DFT-LDA predicts that In2SbP [#115] (remark: without LO-TO splitting) has a highest optical phonon frequency at Γ of 284 cm⁻¹.

r2SCAN+D3(BJ) gives Te2As2S [#166] (pressure: 1 GPa) (remark: without LO-TO splitting) a highest optical phonon frequency at Γ of 237 cm⁻¹.

HSE03 gives CsCl-type MnPd (remark: not the ground state; without LO-TO splitting) a highest optical phonon frequency at Γ of 195 cm⁻¹.

HSEsol gives Fe2NiGa [F-43m] (remark: without LO-TO splitting) a highest optical phonon frequency at Γ of 266 cm⁻¹.

r²SCAN predicts that SrCuAs [#194] (remark: without LO-TO splitting) has a highest optical phonon frequency at Γ of 199 cm⁻¹.

SevenNet-l3i5+D3(BJ) (machine-learned potential) predicts that La3BiS3 [#12] (remark: without LO-TO splitting) has a highest optical phonon frequency at Γ of 292 cm⁻¹.

SevenNet-l3i5 (machine-learned potential) predicts that ScLu3Zr2 [#189] (remark: without LO-TO splitting) has a highest optical phonon frequency at Γ of 106 cm⁻¹.

HISS predicts that BaMgAg2In [I-4m2] (remark: without LO-TO splitting) has a highest optical phonon frequency at Γ of 178 cm⁻¹.

AM05 predicts that LiIn3 [#139] (remark: without LO-TO splitting) has a highest optical phonon frequency at Γ of 244 cm⁻¹.

r²SCAN predicts that Ag2CdGeS3Se [Cm] (remark: without LO-TO splitting) has a highest optical phonon frequency at Γ of 366 cm⁻¹.

GGA-PBEsol gives SrLaAg2Ga2 [P-3m1] (+2.4% uniaxial strain along [11-20]) (remark: without LO-TO splitting) a highest optical phonon frequency at Γ of 163 cm⁻¹.

PBE0 gives MoF3 [R-3c] (remark: not the ground state; without LO-TO splitting) a highest optical phonon frequency at Γ of 627 cm⁻¹.

SevenNet-l3i5 (machine-learned potential) gives RbNbSe3 [#36] (biaxial ε∥ = +1%, (001) plane) (remark: without LO-TO splitting) a highest optical phonon frequency at Γ of 297 cm⁻¹.

PET-OMat-S (machine-learned potential) predicts that hexagonal Sc3In [#194] (remark: without LO-TO splitting) has a highest optical phonon frequency at Γ of 227 cm⁻¹.

MACE-MPA-0 (machine-learned potential) predicts that Y3AuZn2 [#123] (remark: without LO-TO splitting) has a highest optical phonon frequency at Γ of 132 cm⁻¹.

PET-OMat-S (machine-learned potential) predicts that CoPdNi2 [#160] (biaxial ε∥ = +2.4%, (0001) plane) (remark: without LO-TO splitting) has a highest optical phonon frequency at Γ of 292 cm⁻¹.